lanthanum palladium silicide (La3PdSi2) (space group #62) by DFT (r2SCAN) (remark: metallic, and in good metals electrons carry most of the heat) → Pugh's ductility index (B/G) 1.95, speed of sound (longitudinal) 4.00 km s⁻¹, vt 2.20 km s⁻¹, vm 2.46 km s⁻¹, θD 244 K, minimum lattice thermal conductivity 0.52 W/(m K)
potassium indium phosphide (K3InP2) (space group #72) by r²SCAN+rVV10 → elastic modulus c44 8.8 GPa, elastic modulus c55 13.9 GPa, elastic modulus c66 15.0 GPa
gold ruthenium fluoride (Au2RuF8) (space group #2) by r²SCAN+rVV10 → plasma energy 0.54 eV, vF,rms 1.35 ×10⁵ m/s, bulk resistivity × electron mean free path 245 ×10⁻¹⁶ Ω m², minimum plasma frequency 0.13 eV, maximum plasma frequency 0.86 eV, ρ × λ (best axis) 101 ×10⁻¹⁶ Ω m²
intermetallic Na2Ba3Pd (space group #65) by DFT (r2SCAN) → D(EF) 0.62 per eV per atom
shandite-type Co3Sn2S2 by DFT (r2SCAN) → lightness (L*) 71, a* coordinate in CIELAB color space 1, yellowness (b*) 0.00, C* value in CIELAB color space 1
hafnium tin antimonide (HfSnSb) (space group #129) by DFT (r2SCAN) → unscreened Drude ħω_p 4.60 eV, minimum unscreened plasma energy over polarizations 2.57 eV, energy of the lowest-lying plasmon 16.42 eV, αs (opaque sample) 49 %, daylight transmission at 10 nm thickness 26 %, hyperbolic bandwidth 0.00 eV
Ca3LaPt8 (space group P3m1) by DFT (r2SCAN) → average QTAIM atomic volume of Ca 12.8 Å3, average QTAIM atomic volume of La 19.8 Å3, average QTAIM atomic volume of Pt 21.4 Å3
scandium vanadium ruthenium boride (Sc2VRu5B2) (space group #127), 99Ru Mössbauer parameters by DFT (r2SCAN) → site-averaged isomer shift δIS (rel. to Ru metal) -0.10 mm/s
francium gadolinium fluoride (FrGd2F7) (space group #65), 155Gd Mössbauer parameters by DFT (r2SCAN) → Gd Mössbauer isomer shift with respect to a source in SmPd3 0.59 mm/s, quadrupolar coupling constant at the Gd nucleus 3.03 mm/s, Vzz at the Gd nucleus 6.89 ×10²¹ V/m², η of the EFG at Gd 0.74
platinum silicide (Pt5Si) (space group #12) by DFT (r2SCAN) → volume-specific absorption cross-section σ_abs/V of a small sphere in H₂O (400–700 nm) 16 μm²/μm³, volume-specific absorption cross-section σ_abs/V of a small sphere in H₂O (700–1350 nm) 3.7 μm²/μm³
lithium radium iron nitride (LiRa2Fe2N3) (space group #15) by DFT (r2SCAN) → dNN(Fe–N) 1.87 angstrom, dNN(Li–N) 1.97 angstrom, dNN(Ra–N) 2.83 angstrom
MgCoZn12 (space group C2/m) by DFT (r2SCAN) → unscreened Drude ħω_p 5.68 eV, minimum unscreened plasma energy over polarizations 5.20 eV, energy of the lowest-lying plasmon 12.76 eV, negative of the ratio of the real to the imaginary part of the permittivity at 633 nm 0.12, αs (opaque sample) 31 %, daylight transmission at 10 nm thickness 10 %
platinum tin silicide (PtSnSi) (space group #166) by DFT (r2SCAN) → volume-specific absorption cross-section σ_abs/V of a small sphere in H₂O (400–700 nm) 18 μm²/μm³, volume-specific absorption cross-section σ_abs/V of a small sphere in H₂O (700–1350 nm) 2.8 μm²/μm³
potassium zinc fluoride (K6ZnF12) (space group #148) by DFT (r2SCAN) → Vzz at the K nucleus 1.54 ×10²¹ V/m², η of the EFG at K 0.97, magnitude of the K quadrupole coupling constant 2.25 MHz, highest nuclear quadrupole resonance frequency of potassium 1.29 MHz, Vzz at the Zn nucleus 0.65 ×10²¹ V/m², η of the EFG at Zn 0.00
HfFe6Zn6 (space group Immm) by DFT (r2SCAN) → electronic density of states N(EF) with SO coupling 0.51 per eV per atom, cohesive energy Ec including the spin-orbit interaction 3.27 eV per atom
LaScPt2Zn (space group I-4m2) by DFT (r2SCAN) (remark: metallic, and in good metals electrons carry most of the heat) → carrier thermal conductivity at 300 K according to the Wiedemann–Franz law 15 W/(m K), Pugh's ductility index (B/G) 6.16, speed of sound (longitudinal) 3.60 km s⁻¹, vt 1.31 km s⁻¹, vm 1.49 km s⁻¹, θD 162 K, minimum lattice thermal conductivity 0.46 W/(m K)